Simulation summary

At the DFT-r2SCAN level, a neutral O vacancy (4-fold site) in Hf2ZrTiO8 (space group I-42m) (24-atom cell) (remark: doubtful: the result may have an error that comes from the set-up or the analysis) shows an average displacement of first-nearest-neighbor atoms away from the defect site of -0.154 angstrom. According to RPBE, HfTeS2 (space group No. 11) (remark: doubtful: it includes the strain energy of another functional's geometry) has an E_form of -0.93 eV/atom.